otherwise clean GaAs(001)-β2(2×4), reaction AsH2* → AsH* + H* (decomposition of an adsorbed fragment; the group's H moves to a surface As atom that is three or more bonds from its site, and its As atom bonds to a surface Ga atom that is two bonds from its site) at a threefold atom at the trench's edge and the dimer atom that it bears (Ga-AsH2 and As-H), 2.55 nm² cell by RPBE//r²SCAN+rVV10 (remark: not checked against measurements) => reaction energy 0.64 eV
Li-Si co-doped wurtzite GaN with 2.08% Li and 4.17% Si on the cation sites, stress-free, Ga<sub>45</sub>Si<sub>2</sub>LiN<sub>48</sub> SQS supercell, one configuration by r²SCAN+rVV10 => mean Bader charge of Ga 1.67 e, mean Bader charge of Si 3.14 e, mean Bader charge of Li 0.87 e, mean Bader charge of N -1.71 e
monoclinic HfO2 [P21/c], Br on O's site, on the O site with 3 Hf neighbours at a mean 2.08 Å, net spin 1 μB at charge +4 and 0 μB at charge +3 by DFT-r2SCAN (remark: it has rearranged away from the named sites; one charge is never the lowest (negative U); one charge would lose its carrier to a band; such values missed their lab check) => effective phonon energy (charge +4, along the +4/+3 configuration coordinate) 19 meV, relaxation energy (charge +3, from the geometry of charge +4) 0.94 eV, Huang Rhys factor (charge +3, from the geometry of charge +4) 30, effective phonon energy (charge +3, along the +4/+3 configuration coordinate) 25 meV, emission width at 0 K (electron capture at charge +4) 0.49 eV
bare Cu(111), C atom (bonded to H, C and N; 4.3 Å above the adsorbate-free surface's top heavy atom) of intact adsorbed imidazole, coverage 1.14 per nm² by r²SCAN on r²SCAN+rVV10 geometries => Bader charge of C (ground state) 0.38 e
gaseous SiF2(NEt2)⁺, singlet, cation of: (diethylamido)difluorosilicon by ωB97X-D3(BJ) => zero-point energy 4.038 eV
gaseous InMe2(AsH3), name: (arsine)dimethylindium by ωB97M-V//ωB97X-D3(BJ) => In 5p share of the extra electron's orbital in the relaxed anion 34 %, In 5s share of the extra electron's orbital in the relaxed anion 32 %, C 2p share of the extra electron's orbital in the relaxed anion 18 %, H 1s share of the extra electron's orbital in the relaxed anion 5 %, share of the extra electron's orbital in the relaxed anion that lies outside the free atoms' occupied shells 6 %, root-mean-square radius of the extra electron's orbital in the relaxed anion 2.3 Å
gaseous B(CF3)Cl2, name: dichloro(trifluoromethyl)borane by PBE0-D3(BJ)//ωB97X-D3(BJ) (remark: not checked against measurements) => vertical electron affinity 0.62 eV, adiabatic electron affinity 1.16 eV, anion vertical detachment energy 2.12 eV
low-density a-InGaZnO<sub>4</sub> model with ρ = 5.24 g·cm⁻³, O atom (bonded to 2 In and 1 Zn; 1.68 Å from the defect) at interstitial H (charge -1; as a hydroxyl; nearest metals Ga at 2.5 Å, In at 2.6 Å, Zn at 2.8 Å, In at 3.0 Å and In at 3.1 Å) by DFT-r2SCAN (remark: not checked against measurements; a learned potential made the glass; metals trap two of the electrons, and in HSE06 such forms are almost never as stable as charge +1; without the cell's charged background, about 0.2 eV higher per unit of positive charge; with the core hole its sign may differ) => initial-state O 1s binding-energy shift (relative to its element's mean in the defect-free film) -0.29 eV, initial-state O 1s binding-energy shift (relative to the same atom without the defect) 0.26 eV
bare Ru(0001), reaction C4H10O3P* + H2 → BuPO3H2 + H* at a full inhibitor layer of butylphosphonic acid (bound by BuPO3H2 → PC4H10O3* + ½ H2; 5.7 per nm²), 1.57 nm² cell, gas at 10 Pa by transition-state theory on r²SCAN+rVV10 (remark: this method missed its lab check on layers' densities and losses; includes a rearrangement of the surface) => Arrhenius activation energy of the reaction from the adsorbed state (250 °C) 0.68 eV, log10 of the prefactor of the reaction from the adsorbed state in s⁻¹ (250 °C) 12.2, log10 of the rate constant of the reaction from the adsorbed state in s⁻¹ (250 °C) 5.7
CHCCHCO/Co(0001) adsorption system by detailed balance with unit sticking on optB88-vdW//rev-vdW-DF2 (remark: the same calculation in rev-vdW-DF2 missed its lab check on binding energies) => log10 of the desorption rate constant in s⁻¹ (200 °C) -19.3, log10 of the desorption rate constant in s⁻¹ (300 °C) -12.5, log10 of the desorption rate constant in s⁻¹ (400 °C) -7.7
amorphous oxide with a metal composition of In:Ga:Zn = 4:2:3, In atom (bonded to 6 O; 2.90 Å from the defect) at an O vacancy holding two H (charge +2; as one H on metal and a hydroxyl; the missing O was bonded to 2 In and 2 Ga; nearest metals Ga at 1.8 Å, Ga at 2.2 Å, In at 2.4 Å, In at 2.5 Å and Zn at 3.5 Å) by DFT-r2SCAN (remark: not checked against measurements; a learned potential made the glass; without the cell's charged background, about 0.2 eV higher per unit of positive charge; with the core hole its sign may differ) => initial-state In 1s binding-energy shift (relative to its element's mean in the defect-free film) 0.25 eV, initial-state In 1s binding-energy shift (relative to the same atom without the defect) 0.25 eV
reaction IrFCl₃(g) → IrCl₃(g) + F(g) by B2GP-PLYP-D3(BJ)//ωB97X-D3(BJ) (remark: not checked against measurements) => bond dissociation energy at 0 K 3.12 eV
Ge, Sb<sub>Ge</sub> defect, +1 charge state, excluding phonon scattering by free carriers by r²SCAN + T-matrix and Boltzmann transport (remark: this method missed its lab check on dopants that give free carriers) => threshold defect concentration (lowering the lattice thermal conductivity at 300 K by 10%) 4.3e+19 cm⁻³, threshold defect concentration (lowering the lattice thermal conductivity at 300 K by 50%) 9e+20 cm⁻³
the reaction (EtCp)* → cyclo[C(CHCH3)CHCHCHCH]* + H* on Ir(211) by rev-vdW-DF2 (remark: not checked against measurements) => reaction energy (each species adsorbed separately) -0.53 eV
product complex of the gas-phase reaction Si(OCH3)3(CH2CH2CH3) + Si(OH)2(OSiH3)2 → Si(OCH3)2(CH2CH2CH3)(OSi(OH)(OSiH3)2) + CH3OH, singlet; second reactant: a molecular model of a geminal silanol; surface modeled: silica by ωB97X-D3(BJ) => H-O distance (bond that the reaction forms) 0.98 Å, H-O Mayer bond order (bond that the reaction forms) 0.92
a shorted capacitor of wurtzite Al0.67Sc0.33N (0001) between Al(111) electrodes, 8 cation planes thick, ordered alloy with zigzag chains of the rarer cation, fcc Al strained to fit the film, abrupt single-domain model, with 2/3 N added for each outermost cation at its top interface by RPBE on r²SCAN+rVV10 geometries (remark: not checked against measurements; an electrode reconstructed) => difference between the polarities in the two interfaces' mean electron barrier (polarized up minus down) -0.04 eV, energy difference between the polarities (polarized up minus down) -0.03 J/m²
wurtzite AlN with In on 50% of the cation sites, stress-free, one quasi-random Al24In24N48 cell by DFT-HSE06 (remark: the same calculation in r2SCAN+rVV10 missed its lab check) => optical permittivity perpendicular to c 5.18, optical permittivity along c 5.38
gaseous InHMeCl, name: chlorohydrido(methyl)indium by ωB97M-V without VV10//ωB97X-D3(BJ) => dipole moment 3.35 D
CCHCHCHCHCO adsorbed on Rh(111) by rev-vdW-DF2 => shortest bond from adsorbate C to surface Rh 1.97 Å, shortest bond from adsorbate O to surface Rh 2.11 Å, longest C-C bond length within the adsorbate 1.47 Å, C-O bond length within the adsorbate 1.28 Å
amorphous In-Zn oxide (In:Zn = 1:1), O atom (bonded to 2 In and 1 Zn; 3.76 Å from the defect) at interstitial H (charge +1; as a hydroxyl; nearest metals In at 2.3 Å, Zn at 2.5 Å, In at 2.6 Å, In at 2.6 Å and In at 2.9 Å) by DFT-r2SCAN (remark: not checked against measurements; a learned potential made the glass; without the cell's charged background, about 0.2 eV higher per unit of positive charge; with the core hole its sign may differ) => initial-state O 1s binding-energy shift (relative to its element's mean in the defect-free film) 0.03 eV, initial-state O 1s binding-energy shift (relative to the same atom without the defect) -0.03 eV
AlN with an amorphous structure, reaction Al-N + H2O → Al-OH + H-N of one molecule with one Al-N bond, at one 1.86 Å bond chosen for a low-lying TS, where the attacked Al has 4 N neighbors and the leaving N has 4 Al, at 86°, 107° and 162° to the bond by r²SCAN+rVV10 (remark: this method missed its lab check on reaction energies; a learned potential made the glass; other bonds change too; the search is unsure in glasses with a metal; the molecule falls apart with no barrier; the attacked bond doesn't fully break) => free energy of reaction (each gas at 1 bar, 25 °C) -1.08 eV, free energy of reaction (each gas at 1 bar, 400 °C) -0.43 eV, free energy of reaction (each gas at 1 bar, 900 °C) 0.38 eV
gas-phase reaction SrCp2 + H2O → SrCp(OH) + CpH by PBE0-D3(BJ) (remark: not checked against measurements; the saddle lies below the separated products; the barrier from the reactants' complex may be much higher) => activation enthalpy at 298 K (one step, from separated reactants) 13.2 kJ/mol, activation entropy at 298 K and 1 bar (one step, from separated reactants) -143 J/(mol K)
clean tungsten (110) surface, reaction [C9H15N2]* + Hf(NMe2)4 → NMe2* + [C9H15N2]Hf(NMe2)3* (Hf(NMe2)4 = tetrakis(dimethylamido)hafnium) at a full inhibitor layer of 1,3-diisopropylimidazol-2-ylidene (bound by IiPr → C9H15N2* + ½ H2; 1.3 per nm²), 10 Pa gas pressure, 1.48 nm² cell by transition-state theory on optB88-vdW//r²SCAN+rVV10 (remark: not checked against measurements; from a constrained structure, not a true saddle; the final products' energy is unknown; with estimated vibrations) => log10 of the net rate per site in s⁻¹, ignoring competing reactions (150 °C) -31.0, log10 of the net rate per site in s⁻¹, ignoring competing reactions (250 °C) -26.4, log10 of the net rate per site in s⁻¹, ignoring competing reactions (350 °C) -23.2
gas-phase reaction SiCl3CH2CHCH2 → CH2CHCH2Cl + SiCl2 by rev-vdW-DF2//PBE0-D3(BJ) (remark: not checked against measurements) => reaction enthalpy at 298 K 277.5 kJ/mol